Calculated properties

compound & space group & case & functional & remark & result \\
\hline
cubic molybdenum & Im-3m & Cl_Mo-O_i pair, 108-site supercell, pair separation 4.08 Å, 1 common host neighbor, O coordinated by 5 Mo & r²SCAN & not checked against measurements; the interaction reaches far, so further shells and periodic images may matter & binding energy E$_b$ (positive values indicate an attractive interaction) 0.280 eV \\
tetragonal copper dialuminide & I4/mcm & Mn_Cu-N_i pair, θ structure, 96-site cell, d = 5.69 Å, no host atom neighbouring both, N with 4 Al neighbours & r²SCAN & not checked against measurements; the functionals find different magnetic states & binding energy E$_b$ (positive values indicate an attractive interaction) -0.020 eV \\
cubic copper & Fm-3m & pair of substitutional Ta and S atoms on the Cu sublattice, 108-site supercell, pair separation 5.06 Å, ideal site separation 5.05 Å, 1 common host neighbor & PBEsol on rescaled r²SCAN geometries & the same calculation in r2SCAN missed its lab check on indium's pairs in Cu and Ag; the interaction reaches far, so further shells and periodic images may matter & binding energy E$_b$ (positive values indicate an attractive interaction) 0.131 eV \\
hexagonal Ru & P63/mmc & interstitial O paired with F sitting off-centre in the Ru vacancy, supercell of 96 sites, d(F–O) = 3.36 Å, no host neighbors in common, CN(F–Ru) = 3, CN(O–Ru) = 4 & RPBE on rescaled r²SCAN geometries & not checked against measurements; may include binding to the vacancy beside F; the interaction reaches far, so further shells and periodic images may matter & binding energy E$_b$ (positive values indicate an attractive interaction) 0.412 eV \\
one Ta atom on free-standing monolayer 1H-MoS$_2$ with one S vacancy in the top face, under 2% biaxial tensile strain & - & - & r²SCAN+rVV10 & this method missed its lab check & E$_{sheet}$ + E$_{free}$ atom − E$_{sheet}$+atom at the most stable site 6.52 eV; relative energy of the permeation transition state (reference: isolated atom) -3.74 eV; lowest-energy-site energy with respect to bulk tantalum 1.79 eV; energy at the through-sheet saddle point with respect to bulk tantalum 4.56 eV; ΔE at the most stable site, relative to an adatom on the defect-free sheet -3.06 eV; energy at the through-sheet saddle point with respect to an adatom on the defect-free sheet -0.29 eV \\
cubic metallic rhodium & Fm-3m & Al_Rh-H_i pair, 108-atom host supercell & RPBE on rescaled r²SCAN geometries & not checked against measurements & E$_b$ of the most stable configuration found (E$_b$ > 0 for attraction) 0.049 eV \\
In on free-standing 1L h-BN with a V_B under +4% biaxial strain (tensile) & - & - & rev-vdW-DF2 on r²SCAN+rVV10 geometries & the same calculation in r2SCAN+rVV10 missed its lab check & E$_{sheet}$ + E$_{free}$ atom − E$_{sheet}$+atom at the most stable site 6.30 eV; relative energy of the permeation transition state (reference: isolated atom) -5.94 eV; ΔE at the most stable site, relative to an adatom on the defect-free sheet -5.97 eV; energy at the through-sheet saddle point with respect to an adatom on the defect-free sheet -5.61 eV \\
one O atom on free-standing graphene with a six-atom hole (one ring) whose 6 rim atoms are replaced by O & - & - & r²SCAN+rVV10 & barely checked against measurements & atomic binding energy at the strongest binding site (free-atom reference, exothermic positive) 3.37 eV; deepest-site energy referenced to half the gas-phase O$_2$ energy, negative if favorable -0.57 eV; ΔE vs a pristine-sheet adatom (deepest site) -1.58 eV \\
cubic iridium & Fm-3m & Mn_Ir-H_i pair, 108-site supercell, pair separation 1.98 Å, 4 common host neighbors, H coordinated by 5 Ir & r²SCAN & not checked against measurements & binding energy E$_b$ (positive values indicate an attractive interaction) 0.165 eV \\